With optB88-vdW//rev-vdW-DF2, we obtain for the reaction AlH(hfac)* → Al(hfac)* + H* on Ru(0001) (hfac: hexafluoroacetylacetonate) (remark: this method puts whole depositions too far uphill) a reaction energy relative to isolated adsorbed species, without coadsorbate interactions of -0.23 eV.
Calculations on splitting of chemisorbed C2H5 into adsorbed CH3CH and a hydrogen adatom on Si-terminated Mo3Si(110) with r2SCAN+rVV10//rev-vdW-DF2 (remark: not checked against measurements) yield a reaction energy relative to isolated adsorbed species, without coadsorbate interactions of 0.67 eV.